Simulation summary

Formula	Space group	Theory	Result
Y10Ge3Sb3	P-62m	r²SCAN	plasma frequency 2.17 eV; rms Fermi velocity 2.80 ×10⁵ m/s; resistivity times mean free path 31.0 ×10⁻¹⁶ Ω m²; lowest plasma frequency 2.08 eV; highest plasma frequency 2.34 eV; resistivity times mean free path along best axis 27.8 ×10⁻¹⁶ Ω m²
Sr2Pd3AlSi4	P-4m2	r²SCAN	plasma frequency 4.84 eV; rms Fermi velocity 7.01 ×10⁵ m/s; resistivity times mean free path 15.1 ×10⁻¹⁶ Ω m²; lowest plasma frequency 3.19 eV; highest plasma frequency 5.48 eV; resistivity times mean free path along best axis 12.0 ×10⁻¹⁶ Ω m²
LaScSb	I4/mmm	r²SCAN+rVV10	plasma frequency 2.25 eV; rms Fermi velocity 2.95 ×10⁵ m/s; resistivity times mean free path 31.4 ×10⁻¹⁶ Ω m²; lowest plasma frequency 1.53 eV; highest plasma frequency 2.54 eV; resistivity times mean free path along best axis 24.9 ×10⁻¹⁶ Ω m²
TiNiRhIn	I-4m2	r²SCAN	plasma frequency 1.91 eV; rms Fermi velocity 2.57 ×10⁵ m/s; resistivity times mean free path 38.0 ×10⁻¹⁶ Ω m²; lowest plasma frequency 1.56 eV; highest plasma frequency 2.46 eV; resistivity times mean free path along best axis 24.7 ×10⁻¹⁶ Ω m²
ZnAlSn2As4	I-42m	r²SCAN+rVV10	plasma frequency 3.41 eV; rms Fermi velocity 6.00 ×10⁵ m/s; resistivity times mean free path 26.7 ×10⁻¹⁶ Ω m²; lowest plasma frequency 2.87 eV; highest plasma frequency 3.65 eV; resistivity times mean free path along best axis 24.0 ×10⁻¹⁶ Ω m²
ScRuIn2	Cmcm	r²SCAN	plasma frequency 3.63 eV; rms Fermi velocity 4.95 ×10⁵ m/s; resistivity times mean free path 19.3 ×10⁻¹⁶ Ω m²; lowest plasma frequency 3.29 eV; highest plasma frequency 3.83 eV; resistivity times mean free path along best axis 18.0 ×10⁻¹⁶ Ω m²
CaIrAs	P213	r²SCAN	plasma frequency 2.68 eV; rms Fermi velocity 5.42 ×10⁵ m/s; resistivity times mean free path 37.4 ×10⁻¹⁶ Ω m²
ordered In3.75Ga0.25Sn	P4/mmm	r²SCAN	plasma frequency 8.41 eV; rms Fermi velocity 12.5 ×10⁵ m/s; resistivity times mean free path 9.30 ×10⁻¹⁶ Ω m²; lowest plasma frequency 8.14 eV; highest plasma frequency 8.54 eV; resistivity times mean free path along best axis 8.87 ×10⁻¹⁶ Ω m²
Y2NiAl6Si4	R-3m	r²SCAN	plasma frequency 3.73 eV; rms Fermi velocity 6.87 ×10⁵ m/s; resistivity times mean free path 25.7 ×10⁻¹⁶ Ω m²; lowest plasma frequency 2.06 eV; highest plasma frequency 4.33 eV; resistivity times mean free path along best axis 19.4 ×10⁻¹⁶ Ω m²
Sc3Cu2Zn	P-3m1	r²SCAN	plasma frequency 4.34 eV; rms Fermi velocity 4.41 ×10⁵ m/s; resistivity times mean free path 12.2 ×10⁻¹⁶ Ω m²; lowest plasma frequency 4.13 eV; highest plasma frequency 4.43 eV; resistivity times mean free path along best axis 11.7 ×10⁻¹⁶ Ω m²
Ti2Nb3Al3	Pmmm	r²SCAN	plasma frequency 3.30 eV; rms Fermi velocity 3.04 ×10⁵ m/s; resistivity times mean free path 15.2 ×10⁻¹⁶ Ω m²; lowest plasma frequency 3.02 eV; highest plasma frequency 3.52 eV; resistivity times mean free path along best axis 13.3 ×10⁻¹⁶ Ω m²
HfZrPd2Ag2In2	P-4m2	r²SCAN	plasma frequency 4.04 eV; rms Fermi velocity 5.70 ×10⁵ m/s; resistivity times mean free path 17.7 ×10⁻¹⁶ Ω m²; lowest plasma frequency 3.94 eV; highest plasma frequency 4.08 eV; resistivity times mean free path along best axis 17.5 ×10⁻¹⁶ Ω m²
Pt11Ga5	P2/m	r²SCAN	plasma frequency 1.94 eV; rms Fermi velocity 2.31 ×10⁵ m/s; resistivity times mean free path 33.3 ×10⁻¹⁶ Ω m²; lowest plasma frequency 1.69 eV; highest plasma frequency 2.16 eV; resistivity times mean free path along best axis 28.2 ×10⁻¹⁶ Ω m²
Sr3LaBi4Cu2O12	P1	r²SCAN+U+rVV10	plasma frequency 1.94 eV; rms Fermi velocity 4.81 ×10⁵ m/s; resistivity times mean free path 66.8 ×10⁻¹⁶ Ω m²; lowest plasma frequency 0.08 eV; highest plasma frequency 2.50 eV; resistivity times mean free path along best axis 40.2 ×10⁻¹⁶ Ω m²
Ta6CoAl2	P-62m	r²SCAN	plasma frequency 3.84 eV; rms Fermi velocity 4.47 ×10⁵ m/s; resistivity times mean free path 15.2 ×10⁻¹⁶ Ω m²; lowest plasma frequency 1.98 eV; highest plasma frequency 6.04 eV; resistivity times mean free path along best axis 6.26 ×10⁻¹⁶ Ω m²
TmMn4Al8	I4/mmm	r²SCAN	plasma frequency 2.61 eV; rms Fermi velocity 3.73 ×10⁵ m/s; resistivity times mean free path 28.3 ×10⁻¹⁶ Ω m²; lowest plasma frequency 2.31 eV; highest plasma frequency 3.14 eV; resistivity times mean free path along best axis 19.3 ×10⁻¹⁶ Ω m²
GdCo4B	P6/mmm	r²SCAN	plasma frequency 3.08 eV; rms Fermi velocity 2.90 ×10⁵ m/s; resistivity times mean free path 17.9 ×10⁻¹⁶ Ω m²; lowest plasma frequency 2.61 eV; highest plasma frequency 3.85 eV; resistivity times mean free path along best axis 15.0 ×10⁻¹⁶ Ω m²
Rh2PtZn3	P-3m1	r²SCAN	plasma frequency 6.03 eV; rms Fermi velocity 7.58 ×10⁵ m/s; resistivity times mean free path 11.1 ×10⁻¹⁶ Ω m²; lowest plasma frequency 5.55 eV; highest plasma frequency 6.25 eV; resistivity times mean free path along best axis 10.4 ×10⁻¹⁶ Ω m²
La4PdGe2	I-42d	r²SCAN	plasma frequency 1.26 eV; rms Fermi velocity 1.44 ×10⁵ m/s; resistivity times mean free path 48.5 ×10⁻¹⁶ Ω m²; lowest plasma frequency 1.14 eV; highest plasma frequency 1.32 eV; resistivity times mean free path along best axis 44.1 ×10⁻¹⁶ Ω m²
TiPt2	Cmcm	r²SCAN	plasma frequency 3.82 eV; rms Fermi velocity 3.18 ×10⁵ m/s; resistivity times mean free path 12.6 ×10⁻¹⁶ Ω m²; lowest plasma frequency 2.92 eV; highest plasma frequency 4.27 eV; resistivity times mean free path along best axis 10.5 ×10⁻¹⁶ Ω m²
Zr2Cr2Ge2C	C2/m	r²SCAN	plasma frequency 2.52 eV; rms Fermi velocity 2.53 ×10⁵ m/s; resistivity times mean free path 21.1 ×10⁻¹⁶ Ω m²; lowest plasma frequency 2.36 eV; highest plasma frequency 2.63 eV; resistivity times mean free path along best axis 20.0 ×10⁻¹⁶ Ω m²
HfNbSi	Pnma	r²SCAN	plasma frequency 3.18 eV; rms Fermi velocity 3.58 ×10⁵ m/s; resistivity times mean free path 18.8 ×10⁻¹⁶ Ω m²; lowest plasma frequency 2.81 eV; highest plasma frequency 3.80 eV; resistivity times mean free path along best axis 13.3 ×10⁻¹⁶ Ω m²
YScMg2Au4	R-3m	r²SCAN	plasma frequency 5.73 eV; rms Fermi velocity 7.27 ×10⁵ m/s; resistivity times mean free path 11.6 ×10⁻¹⁶ Ω m²; lowest plasma frequency 5.46 eV; highest plasma frequency 5.87 eV; resistivity times mean free path along best axis 11.0 ×10⁻¹⁶ Ω m²
Tl3Cr2HfSe6	C2/m	r²SCAN	plasma frequency 1.73 eV; rms Fermi velocity 3.76 ×10⁵ m/s; resistivity times mean free path 67.2 ×10⁻¹⁶ Ω m²; lowest plasma frequency 1.29 eV; highest plasma frequency 1.92 eV; resistivity times mean free path along best axis 56.8 ×10⁻¹⁶ Ω m²